Simulation summary

DD-PBE0 on HSE06 geometries run on silicon-I, substitutional As atom paired with a vacancy, charge 0, spin 1/2, about Cs symmetry, nucleus: Si with 3 Si at 2.34 Å, with the most spin (remark: the isotropic part lacks core polarization) finished: isotropic hyperfine constant a(²⁹Si) = -275 MHz, ²⁹Si dipolar hyperfine coupling T (A∥ = a_iso + 2T) = -52.2 MHz